Computed values

When a vacancy of Si next to interstitial Li in alpha-quartz SiO2 in P3221 (charge -2, spin 1/2, about C1 symmetry, nucleus: O with 1 Si at 1.59 Å and 1 Li at 1.86 Å, 2.32 Å from the atom with the most spin) is calculated with r2SCAN on HSE06 geometries (remark: HSE06, which gave the structure, may spread the hole too far), the ¹⁷O nuclear quadrupole coupling e²Qq/h is -6.13 MHz and the atomic spin population (Voronoi partitioning) is 0.356 electrons.
We ran r2SCAN on HSE06 geometries on interstitial Ti in monoclinic HfO2 in P21/c (charge +1, spin 1/2, about Ci symmetry, nucleus: O with 4 Hf at 2.14 to 2.24 Å, 4.81 Å from the atom with the most spin, mean of 2 alike) and found that its ¹⁷O nuclear quadrupole coupling e²Qq/h is -0.75 MHz and its atomic spin population (Voronoi partitioning) is 0.001 electrons.
When C_O–H_i in alpha-Al2O3 in R-3c, no. 167 (charge 0, spin 1/2, about C1 symmetry, nucleus: O with 4 Al at 1.86 to 1.99 Å, 2.81 Å from the atom with the most spin) is calculated with r2SCAN on HSE06 geometries, the ¹⁷O nuclear quadrupole coupling e²Qq/h is 2.26 MHz and the atomic spin population (Voronoi partitioning) is 0.036 electrons.